Within BLYP, SnPd6As in C2/m is found to have a density of states within about 0.4 eV of the Fermi level of 0.525 states/eV per atom.
A zinc-on-copper substitution in CuPt6Hf in P4/mmm (1 in 4) was studied in r2SCAN+rVV10, where its density of states within about 0.4 eV of the Fermi level equals 0.704 states/eV per atom.